DFT results

An isolated sheet of Pt3SeS5 (R3) (layer count 2) was studied in optB88-vdW (remark: doubtful), where its valence band maximum below the vacuum level equals 5.72 eV.
Within PBE+D2, Cd substituting for Ga in Sc2GaN3 (P-3m1) (1 in 4) is found to have a computed largest spacing between adjacent energy levels near the Fermi level of 0.800 eV and a computed electronic gap between occupied and empty levels of 0.000 eV.
The (100) surface of Bi2OSe2 (P4/nmm) (8.1 Å thick) was studied in r²SCAN, where its electron affinity equals 4.42 eV.
HfScW2V2 (Imm2) was studied in optB88-vdW, where its average DOS within approximately ±0.4 eV of the Fermi level equals 1.548 states/eV per atom.
A neutral N interstitial in HfMoN2 (P-6m2) (36-atom cell, from the pure elements) was studied in GGA-PBEsol, where its energy of formation equals 2.41 eV.
Within r²SCAN, the (10-10) surface of α-NaFeO2-type potassium bismuth disulfide (4.8 Å thick) is found to have a surface energy γ of 0.40 J/m².
Hf3Ti3O (Cm) was studied in DFT-LDA, where its average DOS within approximately ±0.4 eV of the Fermi level equals 0.877 states/eV per atom.
The (110) surface of Ru2ZnGe (P4/mmm) (8.4 Å thick) was studied in r²SCAN, where its work function Φ equals 4.70 eV.
YHfNi4 (F-43m) was studied in GGA-PBE, where its average DOS within approximately ±0.4 eV of the Fermi level equals 0.743 states/eV per atom and its enthalpy of mixing ΔH_mix from the Fd-3m end members HfNi2 and YNi2 equals 48.29 meV/atom.
A sheet of BiSb3Se2Te4 (Cm) (2 layers) was studied in HSE06@PBE (remark: doubtful), where its valence band maximum below the vacuum level equals 4.83 eV.
Within GGA-PBE, the (110) surface of beta-elemental tin (I4_1/amd) (4.2 Å thick) is found to have a mean nearest-neighbour distance of 2.957 angstrom, a film thickness measured between the outermost atomic centers of 1.923 angstrom and a separation of the closest pair of atoms of 2.957 angstrom.
The (11-20) surface of PbHgS2 (R3m) (6.1 Å thick) was studied in LAK, where its electron affinity equals 3.78 eV.
Within HSEsol, an isolated sheet of MnFeP2Te6 (R3) (thickness 1 layer) is found to have a computed energy band gap of 0.00 eV.
A neutral missing Co atom (V_Co) (site 1 of 2) in TiMoCo6 (P-6m2) (supercell of 24 atoms) was studied in GGA-PBE, where its average DOS within approximately ±0.4 eV of the Fermi level equals 1.175 states/eV per atom, its spin polarisation of the electronic states near the Fermi level equals -11.91 %, its total magnetic moment per cell equals 4.12 μB and its largest single-site spin moment (m_max) equals 0.532 μB.
Within GGA-PBEsol, the (010) surface of MnP-type palladium monosilicide (Pnma) (5.1 Å thick) is found to have a mean nearest-neighbour distance of 2.383 angstrom, a film thickness measured between the outermost atomic centers of 3.115 angstrom and a separation of the closest pair of atoms of 2.377 angstrom.
The (100) surface of GaAl2As3 (Imm2) (6.0 Å thick) was studied in GGA-PBEsol, where its electron affinity equals 5.06 eV.